According to r2SCAN+rVV10, PtC in P312 has an E_f of 0.1 eV per atom. At the r2SCAN+rVV10 level, Cu₅BO₃Se in C2/m shows an E_f of -0.8 eV per atom. At the PBEsol+DMFT at 600 K with a fixed double counting, paramagnetic level, GaPdCo in Pnma (double counting: fixed, bands: pbesol, kelvin: 600) shows a DMFT bandgap E_g in the PM phase of 0.0 eV, a DMFT mass renormalization of 2.30, a Sommerfeld coefficient γ per formula unit from DMFT of 18.1 mJ/(mol K²), a largest persistent on-site moment along one axis in the paramagnetic DMFT solution of 0.77 μB and a largest unscreened (instantaneous) local moment along one axis within DMFT of 1.57 μB. According to r2SCAN meta-GGA, Na2Hf4V3N9 in C2/m has a maximum on-site magnetic moment of 1.30 μB, a net magnetization of 0.00 T and a Fermi-level spin polarization magnitude of 0.00 %. According to r2SCAN meta-GGA, the (104) surface of Zr5Os3C in P4/mmm has a work function φ of 4.2 eV. According to r2SCANh, AgCsF₆ in R-3 has a calculated band-gap energy of 3.3 eV. According to r2SCAN+U, NiCo3F12 in C2/c has a magnetization M of 0.0 Bohr magnetons per atom. At the r2SCAN meta-GGA level, MnRhTe in F-43m shows a bulk modulus of 115 GPa. According to r2SCAN+U, CrZnF₄ in P-1 has a maximum on-site magnetic moment of 2.41 μB, a net magnetization of 0.00 T and an energy of the lowest non-ferromagnetic order relative to the ferromagnetic state of -9 meV per magnetic atom. At the HSE06 hybrid DFT level, AgNOF4 in P21/c shows a calculated band-gap energy of 4.0 eV. Experimentally, LaSb (Fm-3m) has a cohesive energy of 913 kJ/mol (heats of formation). At the r2SCAN+rVV10 level, rock-salt LaSb in Fm-3m shows a density of 6.21 g/cc, a decomposition energy (negative if stable) of -270 meV/atom, a cohesive energy of 5.03 eV per atom and a DOS at E_F of 0.07 per eV per atom. At the r2SCAN meta-GGA level, spinel Co₂ZnS₄ shows a density of 4.70 g/cc and a cohesive energy of 3.89 eV per atom. According to r2SCAN meta-GGA, AgNbLa₂ in P-1 has a density of 7.05 g/cc, a decomposition energy (negative if stable) of 58 meV/atom, a cohesive energy of 4.37 eV per atom and a DOS at E_F of 1.01 per eV per atom. According to DFT (PBEsol), Ir2TaGa in I4/mmm has a bulk modulus of 280 GPa. According to r2SCAN+U, MoCu₂O₅ in P2₁/c has a shear modulus of elasticity of 33 GPa and an E-modulus of 81 GPa. At the r2SCAN meta-GGA level, Fe₆MoTa₂ in P6₃mc shows a bulk modulus of 193 GPa. At the r2SCAN+rVV10 level, V₃Ga₂S₆ in P-3 shows an E_f of -0.9 eV per atom. According to r2SCAN meta-GGA, GeMoO₄ in P-1 has a bulk modulus of 244 GPa. According to HSE06+TS (on r2SCAN+D3's structures), N3S3Cl3 in P21/m (scheme: MBD, parts: molecules) has a TS-corrected HSE06 lattice energy E_latt of 65.2 kJ mol⁻¹. At the r2SCAN meta-GGA level, BaPdAl2O5 in Ama2 shows an E_f of -2.6 eV per atom. According to HSE06 hybrid DFT, AlCu₅La₁₂Si₃S₂₈ in P1 has a calculated band gap with SOC of 2.77 eV. According to r2SCAN+rVV10, V₃FeS₄Cl₄ in Cc has an E_f of -1.3 eV per atom. According to HSE06 hybrid DFT, beta-krypton difluoride has a calculated E_g (direct) of 5.14 eV. According to r2SCAN meta-GGA, TiCrAs in P-62m has a bulk modulus of 116 GPa.